First-principles data

Calculations on a neutral Ni vacancy in MnP-type NiSi (Pnma) (32-atom cell, Ni-rich) with PET-OMat-S (machine-learned potential) yield a formation energy of 1.92 eV.

With PET-OMAD-S (machine-learned potential), we obtain for the (11-20) surface of Mg3ZnO4 (R-3m) (6.0 Å film) a surface energy of 2.05 J/m².

Calculations on orthorhombic Ti2HfCN2 (Imm2) with r2SCAN meta-GGA yield a volume of 10.5 Å³ per atom.

With DFT (PBEsol), we obtain for a neutral niobium-on-hafnium antisite in orthorhombic Hf2NbN3 (Immm) (30-atom cell) a mean outward shift of the defect site's first shell of neighbours of 0.032 Å and a largest shift of a host atom of 0.093 Å.

Calculations on YScAl3N5 (Imm2) with SevenNet-l3i5+D3(BJ) (machine-learned potential) (remark: doubtful: the cell and its end members may not have kept one structure) yield an energy of mixing from YSc4N5 and YAl4N5 in the Immm structure of 77.65 meV/atom.

With SevenNet-l3i5 (machine-learned potential), we obtain for tetragonal HfTiSiGeO8 (I-4m2) a formation energy of -2.68 eV per atom.

Calculations on Sb substituting for Se in a sheet of PtSe2 (4.17% Sb) with DFT (PBEsol) yield a height between the outermost atoms of 2.885 Å, a mean distance from the doped site to its 3 nearest neighbours of 2.645 Å and a change in area per atom of 0.223 %.

Calculations on a neutral sulfur-on-lead antisite in galena (PbS) (Fm-3m) (32-atom cell) with HSE06 hybrid DFT yield a calculated gap between filled and empty levels of 0.076 eV and a largest spin moment on one atom of 0.481 μB.

Calculations on the (100) surface of NiFe (C2/m) (4.1 Å film) with DFT (PBE) yield a mean distance to the nearest neighbour of 2.418 Å, a distance between the film's outermost nuclei of 2.026 Å and a shortest distance between two atoms of 2.407 Å.

Calculations on a (10-10) film of Ta2NbP3 (about 10 Å thick ({11-20} on the underlying hexagonal axes)) with optB86b-vdW yield a density of states within about 0.2 eV of the Fermi level of 0.473 states/eV per atom.

Calculations on a neutral arsenic-on-niobium antisite in monoclinic NbAs2 (C2/m) (36-atom cell) with DFT (PBE) yield a mean outward shift of the defect site's first shell of neighbours of 0.081 Å and a largest shift of a host atom of 0.175 Å.

Calculations on a neutral Ga interstitial in zinc-blende GaP (F-43m) (32-atom cell) with DFT (PBEsol) (remark: doubtful) yield a net spin moment of the cell of 0.333 μB and a largest spin moment on one atom of 0.010 μB.

With DFT (PBEsol), we obtain for an atomically thin sheet of Pt4Te3SSe4 (remark: doubtful) an electron affinity of 4.01 eV.

Calculations on a (111) film of Rh (about 11 Å thick, with Au for the outermost Rh) with r2SCAN meta-GGA yield a density of states within about 0.2 eV of the Fermi level of 1.063 states/eV per atom.

Calculations on the (001) surface of AgP2 (P21/c) (3.6 Å film) with DFT (PBEsol) yield a work function of 5.15 eV.

Calculations on monoclinic TaWS4 (Cm) with PBE+D3(BJ) yield a formation energy of -1.05 eV per atom.